Calculated properties

* Bi4 Ni3 Th3 in I-43d, #220, temperature: 300: r2SCAN r2SCAN-BTE phonon thermal conductivity at 300 K, maximised over all directions 3.70 W/(m K), κL (avg., isotopically pure, 300 K, r2SCAN-BTE) 3.79 W/(m K), Γ_4ph/Γ_total of heat-carrying phonons at 300 K (r2SCAN, BTE) 6.5 %, phonon mean free path at 50% cumulative lattice thermal conductivity at 300 K (BTE, r2SCAN) 41.2 nm, lattice thermal conductivity along the a axis at 300 K from the Boltzmann transport equation with r2SCAN 3.70 W/(m K), component of the lattice thermal conductivity tensor along b at 300 K (DFT-r2SCAN, BTE) 3.70 W/(m K)
* Li1 N2 P1 in I-42d, #122, temperature: 300: r2SCAN r2SCAN-BTE phonon thermal conductivity at 300 K, maximised over all directions 47.15 W/(m K), κL (avg., isotopically pure, 300 K, r2SCAN-BTE) 46.48 W/(m K), Γ_4ph/Γ_total of heat-carrying phonons at 300 K (r2SCAN, BTE) 4.0 %, phonon mean free path at 50% cumulative lattice thermal conductivity at 300 K (BTE, r2SCAN) 70.8 nm, lattice thermal conductivity along the a axis at 300 K from the Boltzmann transport equation with r2SCAN 43.21 W/(m K), component of the lattice thermal conductivity tensor along b at 300 K (DFT-r2SCAN, BTE) 43.21 W/(m K)